Calculated properties

HSE06 predicts that orthorhombic Zr6Cr3Ir2Au (Cmmm) (remark: doubtful) has a formation energy of -0.27 eV atom⁻¹.
WC predicts that trigonal CaMg2Se3 (P-3m1) (remark: doubtful: it includes the strain energy of another functional's geometry) has a formation energy of -1.53 eV atom⁻¹.